Computed values

According to HSE06, the (110) face of tetragonal beta-bismuth oxide (top layer O, then Bi, from the bulk band edges) has an electron affinity (EA) of 3.27 eV.

According to HSE06, the (010) face of sodium hexafluorogallate (space group P2_1/c) (top layer F, then F, from the bulk band edges) has an electron affinity (EA) of 1.97 eV.

At the HSE06 level, the (001) face of sodium tetrahydroxozincate (space group P2_1/c) (top layer H (out of OH), then O, H, Na, O (out of OH) and Zn, from the bulk band edges) shows an electron affinity (EA) of 1.09 eV.

According to HSE06, the (100) face of Ca4As2S (space group I-42d) (top layer a half layer of S, then 2 Ca, from the bulk band edges) has an electron affinity (EA) of 1.63 eV.

According to r²SCAN+rVV10, the (102) face of Bi2OSe2 (space group P4/nmm) (top layer Bi, then Bi and O, from the bulk band edges) has an electron affinity (EA) of 3.42 eV.

According to HSE06, the (110) surface of Rb4Mg3H10 (space group Cmce) (ending in Rb over MgH2, from the bulk band edges) has an electron affinity (EA) of 0.50 eV.

At the r²SCAN+U level, the (001) face of barium lanthanum molybdenum oxide (Ba2LaMoO6) (space group C2/m) (top layer a half layer of La, then O, from the bulk band edges) (remark: The ionisation energy lies outside the usual range, so it may be wrong) shows an electron affinity (EA) of 0.48 eV.

According to r2SCAN, the (110) face of dysprosium gallium sulfide (Dy3GaS6) (space group Cmc2_1) (top layer S, then Dy, S and S, from the bulk band edges) (remark: 4f levels left out) has an electron affinity (EA) of 3.60 eV.

At the r2SCAN level, the (100) surface of AuInCr4S8 (space group F-43m) (ending in half a plane of Au over 2 S, from the bulk band edges) shows an electron affinity (EA) of 5.40 eV.

According to HSE06, the (10-10) surface of K4P2O7 (space group P63/mmc) (ending in 2 K (out of K2P2O) over 2 O, P2O (out of K2P2O) and 4 O, from the bulk band edges) has an electron affinity (EA) of 0.42 eV.

At the r²SCAN+rVV10 level, the (101) face of Zn3Te2Se (space group Cc) (top layer Zn, then ZnTe2Se, from the bulk band edges) shows an electron affinity (EA) of 3.78 eV.

At the r2SCAN level, the (10-1) face of barium tetraphosphate (space group P-1) (top layer Ba, then Ba and O, from the bulk band edges) shows an electron affinity (EA) of -0.41 eV.

At the r2SCAN level, the (102) surface of AgBS2 (space group I-42d) (ending in S over Ag2B2S2, from the bulk band edges) shows an electron affinity (EA) of 3.45 eV.

According to r2SCAN, the (110) surface of Li2O2 (space group C2/m) (ending in Li over O, from the bulk band edges) has an electron affinity (EA) of 1.19 eV.

At the HSE06 level, the (011) surface of CaV2O6·4H2O (space group P-1) (ending in H over H (out of OH), OH2 (out of O2H2), O (out of O2H2), H, O (out of OH), OH and Ca, from the bulk band edges) shows an electron affinity (EA) of 2.23 eV.

At the HSE06 level, the (100) face of sodium yttrium borohydride (space group C222_1) (top layer a half layer of H, then 2 H (out of B2H2), 2 B (out of B2H2), 2 H, a half layer of H and 2 H, from the bulk band edges) shows an electron affinity (EA) of 2.73 eV.

According to HSE06, the (110) face of strontium tin fluoride (SrSnF6) (space group Fm-3m) (top layer 2 F, then SrSnF2, from the bulk band edges) has an electron affinity (EA) of 3.20 eV.

According to HSE06, the (001) surface of CuAlGeS4 (space group I-4) (ending in half a plane of Ge over 2 S, from the bulk band edges) has an electron affinity (EA) of 3.26 eV.

At the r²SCAN+rVV10 level, the (100) face of bismuth oxyselenide (space group C2/c) (top layer Bi, then O, from the bulk band edges) shows an electron affinity (EA) of 3.22 eV.

At the HSE06 level, the (001) surface of CaN (space group C2/m) (ending in Ca over N, from the bulk band edges) shows an electron affinity (EA) of 0.75 eV.

According to HSE06, the (010) face of Mg3TeSe2 (space group Cc) (top layer MgTeSe, then Mg, from the bulk band edges) has an electron affinity (EA) of 3.36 eV.

According to HSE06, the (101) face of MgCdGe2P4 (space group I-4) (top layer a half layer of P, then Cd, from the bulk band edges) has an electron affinity (EA) of 3.07 eV.

According to HSE06, the (114) surface of AgAl3As2Te2 (space group P-4m2) (ending in AlAsTe over AgAl, from the bulk band edges) has an electron affinity (EA) of 3.70 eV.

At the HSE06 level, the (0001) surface of W3Se2S4 (space group P3m1) (ending in S over W, S, S, W, S and Se, from the bulk band edges) shows an electron affinity (EA) of 4.07 eV.

According to r²SCAN+U, the (110) face of silver copper chromium fluoride (AgCuCrF6) (space group C2/c) (top layer Cu (out of CuCrF), then 2 F (out of 3 F), F (out of 3 F), CrF (out of CuCrF) and F, from the bulk band edges) has an electron affinity (EA) of 5.15 eV.

According to HSE06, the (001) surface of K3NdV2O8 (space group P21/m) (ending in O (out of KVO2) over KVO (out of KVO2) and 2 O, from the bulk band edges) (remark: 4f levels left out) has an electron affinity (EA) of 2.77 eV.

At the r2SCAN level, the (0001) surface of LaInTeO6 (space group P-31c) (ending in half a plane of La over 3 O, from the bulk band edges) shows an electron affinity (EA) of 1.65 eV.

At the HSE06 level, the (100) face of aluminum molybdenum oxide (Al2MoO6) (space group P4_2/mnm) (top layer 3 O, then Al2Mo, from the bulk band edges) shows an electron affinity (EA) of 6.78 eV.

According to HSE06, the (0001) surface of Ba2H3Br (space group P-3m1) (ending in half a plane of Br over Ba, from the bulk band edges) has an electron affinity (EA) of 2.17 eV.

According to HSE06, the (101) surface of BiAuCl6 (space group P-1) (ending in Cl over Cl and 4 Cl, from the bulk band edges) has an electron affinity (EA) of 5.95 eV.

At the r2SCAN level, the (021) surface of Ba4Ru3O10 (space group Cmce) (ending in Ru over Ba, from the bulk band edges) shows an electron affinity (EA) of 3.13 eV.

According to r2SCAN, the (10-11) face of strontium calcium platinum oxide (Sr7CaPt2O12) (space group R32) (top layer O, then 2 Sr, from the bulk band edges) has an electron affinity (EA) of 0.23 eV.